Computed values

With PBEsol, we obtain for a neutral Ni vacancy (V_Ni) (16-fold site) in TaNi5 [F-43m] (cell size N_atoms = 24) an average outward breathing displacement of the defect's nearest neighbours of 0.005 Å and a largest displacement magnitude among host-lattice atoms of 0.022 Å.

With r2SCAN, we obtain for a neutral S vacancy (V_S) (2-fold site) in Bi2S3 [P-1] (cell size N_atoms = 30) an average outward breathing displacement of the defect's nearest neighbours of -0.242 Å and a largest displacement magnitude among host-lattice atoms of 0.337 Å.

Calculations on a neutral S-on-Se antisite (S_Se) in Hf3S4Se2 [P31m] (cell size N_atoms = 27) with r²SCAN+D3(BJ) yield an average outward breathing displacement of the defect's nearest neighbours of -0.019 Å and a largest displacement magnitude among host-lattice atoms of 0.020 Å.

Calculations on a neutral Se-on-Sn antisite (Se_Sn) in Ag4Sn3Se8 [R-3m] (cell size N_atoms = 30) with r2SCAN yield an average outward breathing displacement of the defect's nearest neighbours of -0.020 Å and a largest displacement magnitude among host-lattice atoms of 0.048 Å.

Calculations on a neutral Cs vacancy (next to 3 Br and 3 Cl) in Cs3ClBr2 [P-3m1] (24-atom cell) with r2SCAN yield an average outward breathing displacement of the defect's nearest neighbours of 0.220 Å and a largest displacement magnitude among host-lattice atoms of 0.239 Å.

Calculations on a neutral In vacancy (V_In) in BaInGe [P3m1] (cell size N_atoms = 27) with r2SCAN yield an average outward breathing displacement of the defect's nearest neighbours of -0.244 Å and a largest displacement magnitude among host-lattice atoms of 0.699 Å.

Calculations on a neutral vanadium vacancy (Vac_V) in V2MoRu [P4/mmm] (cell size N_atoms = 32) with r2SCAN yield an average outward breathing displacement of the defect's nearest neighbours of -0.004 Å and a largest displacement magnitude among host-lattice atoms of 0.051 Å.

With r2SCAN, we obtain for a neutral Ta-on-W antisite (8-fold site) in TaW2Mo4 [I4mm] (35-atom cell) an average outward breathing displacement of the defect's nearest neighbours of 0.017 Å and a largest displacement magnitude among host-lattice atoms of 0.019 Å.

Calculations on a neutral In-on-Mn antisite (In_Mn) (next to 4 Co and 4 Mn) in Mn2CoIn [F-43m] (cell size N_atoms = 32) with PBEsol (remark: doubtful) yield an average outward breathing displacement of the defect's nearest neighbours of 0.051 Å and a largest displacement magnitude among host-lattice atoms of 0.069 Å.

With r2SCAN, we obtain for a neutral As vacancy (V_As) (site 2 of 5) in Al6As5Sb [P3m1] (cell size N_atoms = 48) an average outward breathing displacement of the defect's nearest neighbours of -0.177 Å and a largest displacement magnitude among host-lattice atoms of 0.431 Å.

With r2SCAN, we obtain for a neutral Na vacancy (V_Na) (14-fold site) in Na5CuO2Te [P4/mmm] (cell size N_atoms = 36) an average outward breathing displacement of the defect's nearest neighbours of 0.143 Å and a largest displacement magnitude among host-lattice atoms of 0.160 Å.

Calculations on a neutral Mo vacancy (V_Mo) (site 2 of 2) in Ta4Mo3 [I4/mmm] (cell size N_atoms = 35) with r2SCAN yield an average outward breathing displacement of the defect's nearest neighbours of -0.038 Å and a largest displacement magnitude among host-lattice atoms of 0.047 Å.

Calculations on a neutral Ru-on-U antisite in U3Ru2NiAl3 [P31m] (27-atom cell) with PBEsol yield an average outward breathing displacement of the defect's nearest neighbours of -0.036 Å and a largest displacement magnitude among host-lattice atoms of 0.776 Å.

Calculations on a neutral S vacancy (site 2 of 2) in Hf3S4Te2 [P-3m1] (36-atom cell) with r²SCAN+D3(BJ) yield an average outward breathing displacement of the defect's nearest neighbours of 0.024 Å and a largest displacement magnitude among host-lattice atoms of 0.046 Å.

With r2SCAN, we obtain for a neutral Au vacancy (V_Au) in Nb2Ru2Au [P4/mbm] (cell size N_atoms = 30) an average outward breathing displacement of the defect's nearest neighbours of -0.004 Å and a largest displacement magnitude among host-lattice atoms of 0.174 Å.

With r2SCAN, we obtain for a neutral Ca vacancy (V_Ca) in Na3Ca2TaO6 [Fddd] (cell size N_atoms = 24) an average outward breathing displacement of the defect's nearest neighbours of 0.158 Å and a largest displacement magnitude among host-lattice atoms of 0.264 Å.